DFT results

According to r2SCAN+rVV10, Sr2GaHf2N5 in #156 has an energy of formation of -1.44 eV per atom.
At the DFT (r2SCAN) level, PtCu4Al2 in #139 shows an energy of formation of -0.37 eV per atom.